Compound  Symmetry  Functional  Remark  Result
LaH2I  R-3m  r2SCAN+D3(BJ)  -  c33 38.98 GPa; c44 9.13 GPa; Poisson's ratio from the Hill-averaged bulk and shear moduli 0.239
Pd₁₅AgSn₄  P4/mmm  r2SCAN meta-GGA  -  c33 204.0 GPa; c44 65.51 GPa; Poisson's ratio from the Hill-averaged bulk and shear moduli 0.370; polycrystalline longitudinal elastic wave velocity vl 4.464 km s⁻¹; polycrystalline transverse sound velocity 2.028 km s⁻¹; θD from elastic constants 270.6 K
tetragonal Lu₂Ge₂O₇  -  DFT (PBEsol)  -  c33 280.0 GPa; c44 47.92 GPa; Poisson's ratio from the Hill-averaged bulk and shear moduli 0.314; polycrystalline longitudinal elastic wave velocity vl 5.697 km s⁻¹; polycrystalline transverse sound velocity 2.969 km s⁻¹; θD from elastic constants 425.9 K
Sc₄AgNi₂Mg  R3̄m  r2SCAN meta-GGA  -  c33 117.1 GPa; c44 23.80 GPa; Poisson's ratio from the Hill-averaged bulk and shear moduli 0.366; polycrystalline longitudinal elastic wave velocity vl 4.987 km s⁻¹; polycrystalline transverse sound velocity 2.294 km s⁻¹; θD from elastic constants 292.2 K
Y2TiIr3  P4/mmm  r2SCAN meta-GGA  -  c33 292.2 GPa; c44 59.70 GPa; Poisson's ratio from the Hill-averaged bulk and shear moduli 0.325; polycrystalline longitudinal elastic wave velocity vl 4.519 km s⁻¹; polycrystalline transverse sound velocity 2.302 km s⁻¹; θD from elastic constants 292.1 K
BaWPO6  P312  r2SCAN meta-GGA  -  c33 133.5 GPa; c44 36.08 GPa; Poisson's ratio from the Hill-averaged bulk and shear moduli 0.321; polycrystalline longitudinal elastic wave velocity vl 5.543 km s⁻¹; polycrystalline transverse sound velocity 2.847 km s⁻¹; θD from elastic constants 396.0 K
PbZrO₃  R3̄  HSE06 hybrid DFT  doubtful: it relaxed to a cell whose proportions differ from the given one's by over 8%  c33 4.74 GPa; c44 4.65 GPa; Poisson's ratio from the Hill-averaged bulk and shear moduli 0.240; polycrystalline longitudinal elastic wave velocity vl 2.811 km s⁻¹; polycrystalline transverse sound velocity 1.645 km s⁻¹; θD from elastic constants 204.1 K
ordered Mg₀.₅Cd₀.₅Se  P4̄m2  HSE06 hybrid DFT  -  c33 60.89 GPa; c44 24.25 GPa; Poisson's ratio from the Hill-averaged bulk and shear moduli 0.347; polycrystalline longitudinal elastic wave velocity vl 4.032 km s⁻¹; polycrystalline transverse sound velocity 1.953 km s⁻¹; θD from elastic constants 216.1 K